Within r2SCAN ΔSCF on r2SCAN+rVV10 geometries, an O atom (in a molecule with no bond to the surface; bonded to C; one of 2 alike) of intact adsorbed CoCp(CO)2 on amorphous SiO2 surface at a coverage of 4.1 OH per nm² (θ = 0.69 nm⁻²) (remark: not checked against measurements; one small patch, and a learned potential made the glass; the surface is metastable, as it has a lower form) is found to have a core-level O 1s binding-energy shift (relative to O bonded to C in gaseous CoCp(CO)2) of -0.27 eV, an initial-state part of the O 1s shift (relative to O bonded to C in gaseous CoCp(CO)2) of 0.37 eV and a final-state (screening) part of the O 1s shift (relative to O bonded to C in gaseous CoCp(CO)2) of -0.64 eV.
An O atom (bonded to 2 In and 1 Zn; 3.45 Å from the defect) at an O vacancy holding one H (charge -1; as H on metal; the missing O was bonded to 3 In and 1 Ga; nearest metals Zn at 1.4 Å, In at 1.8 Å, In at 2.3 Å, Ga at 3.0 Å and Ga at 3.5 Å) in low-density a-InGaZnO4 model with ρ = 5.53 g·cm⁻³ was studied in r2SCAN (remark: such values missed their lab check; a learned potential made the glass; metals trap two of the electrons, and in HSE06 such forms are almost never as stable as charge +1; includes a lasting rearrangement of the glass), where its ¹⁷O QCC (C_Q) equals 4.55 MHz and its η (EFG) equals 0.73.
Within r2SCAN+rVV10, the reaction Si2H6(g) + H* → SiH3* + SiH4(g) (exchange with a surface group; the molecule's Si atom gives one of its own H atoms to the leaving group, and takes the surface's) at a surface Si atom on Si(001)-2x1:H containing one Ge atom in the subsurface position right below the reaction site (2.36 nm² slab cell) is found to have a lower bound on the size of the imaginary frequency along the reaction coordinate at the TS of 58 cm-1.
The reaction Si3H8(g) → Si2H5* + SiH3* (dissociative adsorption) at two bonded surface atoms (bare Ge and bare Ge) on otherwise H-passivated Ge(110) surface (1.36 nm² slab cell) was studied in HSE06-D3(BJ)//r2SCAN+rVV10 with a ωB97M-V cluster correction (remark: not checked against measurements), where its pre-reaction adsorption energy, negative when bound equals -0.68 eV and its product energy referenced to the separated reactants equals -2.22 eV.
Within LDA, SrTiO3 in the perovskite structure with 1 La and 1 Al substituting for Sr and Ti, respectively, per 4 f.u. (lowest arrangement found, (001) film clamped to the lattice of SrRuO3, space group P1, pseudocubic axes a ≤ b) (remark: not checked against measurements; for one orientation of the dopants; the cell is polar, so this may be a frozen ferroelectric's response; omits the quantum motion that keeps real SrTiO3 non-polar; includes local shifts around the defects) is found to have a P_ion (formal charges) of 3.3 μC cm⁻².
Within optB88-vdW on rev-vdW-DF2 geometries, an ordered monolayer of the phosphonic acid C10H6F17O3P (R-PO(OH)2 → RPO3* + H2, R = 1H,1H,2H,2H-perfluorodecyl) on bare (110)-oriented molybdenum surface (remark: this kind of calculation missed its lab check) is found to have a packing density with the lowest energy per molecule among 2.38, 2.86 and 3.58 of 3.58 molecules/nm².
free-standing monolayer 1H-MoS2 with two neighbouring S vacancies in the upper face (in a periodic sheet of 79 atoms) was studied in r2SCAN+rVV10, where its total magnetization equals 0.00 μB, its radius of the widest straight channel through the sheet (to the nuclei) equals 1.65 Å and its largest displacement of an atom as the defect relaxes equals 0.29 Å.
A defect pair of an O dopant on a N site and a Mg dopant on a Si site in beta-Si3N4 (#176) (charge 0, spin 1/2, on the N site with 3 Si at a mean 1.74 Å, about C1 symmetry, nucleus: Si with 4 N at 1.72 to 1.74 Å, 1.74 Å from the atom with the most spin, the lower in isotropic coupling's size of 2 such) was studied in DD-PBE0 on HSE06 geometries (remark: the isotropic part lacks core polarization), where its isotropic hyperfine constant a(²⁹Si) equals 27.3 MHz and its ²⁹Si anisotropic hyperfine parameter b (with A∥ = a + 2b) equals 0.38 MHz.
gaseous SiHF2Br⁺ (doublet, cation of: bromodifluorosilane) was studied in ωB97X-D3(BJ), where its Si–H distance equals 1.454 Å, its distance from central Si to ligand F equals 1.552 Å, its Si–Br distance equals 2.421 Å, its minimum bond angle θ(Br–Si–F) equals 97 degrees, its largest ∠Br–Si–F equals 99 degrees and its Br–Si–H angle equals 107 degrees.
Within RPBE at r2SCAN's lattice, a defect pair of a C dopant on an O site and a C dopant on an Al site in sapphire (Al2O3) (charge -1, C1 symmetry, local vibrational mode: the highest of 3, shared by the defect's C and C) (remark: its lab check passed, but had no case like this) is found to have an ω_harm of 1566 cm-1.
an extra Na atom in amorphous SiO2 with one OH group to six Si (Fermi level at mid-gap) was studied in PBEsol on r2SCAN geometries (remark: not checked against measurements; the glass is a bond-switching model), where its energetically favored charge state equals 1 e.
Within HSE06-D3//r2SCAN+rVV10, acetic acid adsorbed on bare α-MoO3(010) (coverage 0.77 per nm², intact) is found to have an adsorption energy, defined as E(adsorbate/surface) − E(surface) − E(free adsorbate) of -0.44 eV.
self-trapped holes (a peroxide at charge +2) in amorphous In-Ga-Zn oxide (In:Ga:Zn = 5:1:6) (on atoms within a few Å of an O site at the top of the valence band, originally bonded to Zn at 1.96 Å, Zn at 1.98 Å, Zn at 2.00 Å, In at 2.15 Å) was studied in r2SCAN (remark: a learned potential made the glass; not checked against measurements, and a related check on crystals missed; one site in one model; the holes would rather be in the valence band), where its (0/2+) defect level below the bottom of the conduction band equals 1.25 eV and its (0/2+) defect level above the top of the valence band equals -0.13 eV.
In on C's site in 4H-SiC (P63mc) (4H polytype, hexagonal (h) C site, charge -1, no free-carrier scattering, 1e20 defects/cm³) was studied in HSE06 (partly with r2SCAN force constants) + T-matrix and Boltzmann transport (remark: the same calculation in r2SCAN missed its lab check on dopants that give free carriers; the defect's scattering is probably a little low; from a small supercell, whose images affect the defect strongly), where its average inverse phonon lifetime due to defects at 2 THz equals 2.4 ns⁻¹, its average inverse phonon lifetime due to defects at 3 THz equals 58 ns⁻¹, its average inverse phonon lifetime due to defects at 4 THz equals 570 ns⁻¹, its average inverse phonon lifetime due to defects at 6 THz equals 59 ns⁻¹, its average inverse phonon lifetime due to defects at 8 THz equals 160 ns⁻¹ and its average inverse phonon lifetime due to defects at 12 THz equals 140 ns⁻¹.
An Y dopant on a Mo site in 2H-MoSe2 (#194) was studied in DD-RSH-CAM (remark: the carriers may be the host's own; this method missed its lab check on levels), where its ZPL energy for electron capture by the 0 charge state equals 1.08 eV, its reorganisation energy λ for electron capture by a centre of charge 0 equals 0.03 eV, its luminescence band maximum for radiative capture of an electron by the defect with charge 0 equals 1.05 eV and its emission FWHM at 300 K for electron capture in charge state 0 equals 0.09 eV.
Within HSE06, polar orthorhombic (Pca21) Hf0.5Zr0.5O2 with Gd on 12.5% of the cation sites and compensating vacancies on 3.12% of the O sites (stress-free, one quasi-random Hf14Zr14Gd4O62 cell) (remark: not checked against measurements) is found to have an a-axis lattice constant of 5.278 Å, a b lattice parameter of 5.093 Å and a unit-cell dimension along the c axis of 5.144 Å.
A Zn atom (bonded to 4 O; 2.44 Å from the defect) at interstitial H (charge -1; as a hydroxyl; nearest metals Zn at 2.4 Å, Zn at 2.5 Å, In at 2.6 Å, In at 2.8 Å and In at 3.0 Å) in In-Ga-Zn oxide (amorphous, 2:1:1 metal atomic ratio) was studied in r2SCAN (remark: not checked against measurements; a learned potential made the glass; metals trap two of the electrons, and in HSE06 such forms are almost never as stable as charge +1; without the cell's charged background, about 0.2 eV higher per unit of positive charge; with the core hole its sign may differ), where its initial-state chemical shift of the Zn 1s binding energy from its mean in the defect-free film equals 0.24 eV and its Zn 1s binding energy shift in the initial-state approximation, relative to the same atom without the defect equals -0.22 eV.
C2H6 adsorbate on TiN(111) with a mixed O/O-H termination (2:1) that completely fills the next-layer N sites (coverage 1.08 × 10¹⁴ cm⁻², molecular state) was studied in r2SCAN+rVV10 (remark: an idealized termination), where its shortest non-bonded adsorbate H to surface O distance equals 2.46 Å, its largest-magnitude change in C-H bond length on adsorption (signed) equals 0.004 Å and its largest C-C bond length change, adsorbed minus free molecule equals 0.002 Å.
Within r2SCAN, a Zn atom (bonded to 5 O; 2.40 Å from the defect) at interstitial H (charge -1; as a hydroxyl; nearest metals Zn at 2.4 Å, Zn at 2.4 Å, Zn at 2.6 Å, Zn at 2.7 Å and In at 2.7 Å) in In-Ga-Zn oxide (amorphous, 1:3:6 metal atomic ratio) (remark: not checked against measurements; a learned potential made the glass; it may ionize in a larger cell; metals trap two of the electrons, and in HSE06 such forms are almost never as stable as charge +1; without the cell's charged background, about 0.2 eV higher per unit of positive charge; with the core hole its sign may differ) is found to have an initial-state chemical shift of the Zn 1s binding energy from its mean in the defect-free film of -0.52 eV and a Zn 1s binding energy shift in the initial-state approximation, relative to the same atom without the defect of 0.06 eV.
Within r2SCAN, an H atom (of a hydroxyl; nearest O at 0.975 and 1.88 Å; its O has In at 2.18 Å (which has 6 O), In at 2.24 Å (6 O), In at 2.61 Å (5 O)) at interstitial H (charge -1; as a hydroxyl; nearest metals In at 2.4 Å, In at 2.5 Å, Ga at 2.8 Å, In at 2.9 Å and In at 3.0 Å) in amorphous ternary oxide containing indium and gallium in a mole ratio of 1 to 1 (remark: such values missed their lab check, which had only other elements; a learned potential made the glass; it may ionize in a larger cell; metals trap two of the electrons, and in HSE06 such forms are almost never as stable as charge +1; includes a lasting rearrangement of the glass) is found to have a quadrupolar coupling C_Q(²H) of 0.266 MHz and a η (EFG) of 0.10.
substitutional Rh at a top-layer Si site of the Si-terminated CoSi2(111) surface (Rh displaced from the lattice site after relaxation) was studied in rev-vdW-DF2, where its vertical position of Rh above the clean surface's outermost atoms equals -2.13 Å, its Rh off-centering distance equals 2.13 Å, its nearest Rh–Si separation equals 2.45 Å, its nearest Rh–Co separation equals 2.60 Å, its partial charge on Rh from Bader analysis equals -0.75 e and its largest shift in a host atom's position equals 0.38 Å.
α-Pt2Si ((110)-oriented single crystal, current in the (110) plane at 90° to [1-11], completely diffuse boundary scattering at the surfaces) was studied in r2SCAN + a Boltzmann size-effect model (remark: not checked against measurements; its bulk resistivity comes from a calculation that missed its lab check), where its electrical resistivity at T = 295 K for a square cross-section interconnect line with 5 nm width equals 33.4 μΩ cm, its electrical resistivity at T = 295 K for a square cross-section interconnect line with 10 nm width equals 18.8 μΩ cm and its electrical resistivity at T = 295 K for a square cross-section interconnect line with 20 nm width equals 11.4 μΩ cm.
Within harmonic transition-state theory on r2SCAN+rVV10//rev-vdW-DF2, the reaction Ru(acac)(CO)* → Ru(acac)* + CO* on Ru(10-11) (acac: acetylacetonate) (remark: the same calculation in rev-vdW-DF2 missed its lab check on barriers; close to its periodic image, so may depend on the cell's size) is found to have a log10(k_rev/s⁻¹) at 300 °C, per site at unit coverages of 9.0.
Within ωB97M-V//ωB97X-D3(BJ), the gas-phase dissociative electron attachment e⁻ + Ta(SiMe3)Cl4 → TaCl4⁻ + SiMe3 (remark: not checked against measurements; a ground state's spin is unsure) is found to have a thermodynamic threshold energy at 0 K of 0.17 eV.
Within scalar-relativistic LDA, an isolated pair of neutral Zr and Ba atoms (lowest electronic state found, relative to the separate atoms) (remark: not checked against measurements) is found to have an interaction potential at an internuclear distance of 1.4 Å of 55.19 eV, an interaction potential at an internuclear distance of 1.5 Å of 36.47 eV, an interaction potential at an internuclear distance of 1.6 Å of 23.81 eV, an interaction potential at an internuclear distance of 1.8 Å of 9.313 eV, an interaction potential at an internuclear distance of 2 Å of 2.508 eV and an interaction potential at an internuclear distance of 2.2 Å of -0.501 eV.
The reaction B-N + NH3 → B-NH2 + H-N of one molecule with one B-N bond in threefold-coordinated (sp²) amorphous BN (one representative bond, d(B–N) = 1.47 Å, forming ∠B–N–B = 110° and 122°, attacked B bound to 3 N, leaving N to 3 B) was studied in PBE0-D3(BJ) on r2SCAN+rVV10 geometries (remark: the glass is a bond-switching model), where its computed Eg (Γ point, unreacted cell without the molecule) equals 4.21 eV and its computed band gap Eg of the simulation cell (Γ point, pre-reactive complex) equals 4.12 eV.
Randomly distributed Si vacancies in ZrSi2 (#63) (4% of Si sites, equivalent to 2.9 per 100 total lattice sites, no thermal vibrations, isotropic average) was studied in LDA + Kubo-Greenwood on PBEsol geometries (remark: not checked against measurements), where its residual electrical resistivity equals 144 μΩ cm and its ρ_res/c (c = defect concentration) equals 49 μΩ cm per % of sites.
A free-standing (110) nanofilm (thickness 1.13 nm) of MoSi2 (#139) (5 atomic planes, ordered array of 5.6 F adatoms per nm² on the upper surface) was studied in r2SCAN, where its F height above the topmost atom of the film equals 1.66 Å and its d_min(F_ads–Si) equals 1.66 Å.
Within PBE0-D3(BJ)//ωB97X-D3(BJ), the dissociative attachment of a free electron to COCl2 (gas phase, products CCl2⁻ and O) (remark: not checked against measurements) is found to have a thermodynamic threshold energy at 0 K of 5.56 eV.
Within rev-vdW-DF2//r2SCAN+rVV10, the reaction 1/2 Br2(g) → Br(surface) on Br/Pt(111) with 15.0 Br atoms nm⁻² adsorbed on the originally clean surface (lateral cell area of 0.80 nm²) (remark: r2SCAN+rVV10 missed its lab check; a rebuilt layer, which a real surface needn't reach; r2SCAN+rVV10's magnetism here may be an artefact) is found to have a mean ΔE_rxn from zero up to this coverage of -0.91 eV and a ΔEr averaged over the coverage interval starting at 11.2 nm⁻² and ending at this coverage of -0.57 eV.
Within PBE0-D3(BJ) on r2SCAN+rVV10 geometries, the reaction Si-C + H2O → Si-OH + H-C of one molecule with one Si-C bond in amorphous SiBCN with 8% H (modelled as Si28B24N54C8H10) (at the bond with the lowest transition state found) (remark: barely checked against measurements; the glass is a bond-switching model; this glass's gap and easiest reactions may be those of defects; probably about 0.2 eV too low, to judge by coupled cluster on molecules; the molecule may have easier ways to react; a higher saddle may lie on the way) is found to have a transition-state energy above the molecule's lowest state beside the bond of 0.26 eV.
Within r2SCAN+rVV10, a polar o-phase (Pca21) HfO2 (111) film with 5 layers of metal ions and vacuum on both sides (P ∥ c, 3 HCl(ads) per face, 45 Å² cell) (remark: not checked against measurements) is found to have a normalised mid-film polar displacement δ/δ_bulk along the bulk displacement direction of 76 %, a magnitude of the cation off-centring relative to the anions, parallel to the surface, at the centre of the film of 0.216 Å and a mid-film polar displacement δz (cations relative to anions, z toward the positive face) of 0.072 Å.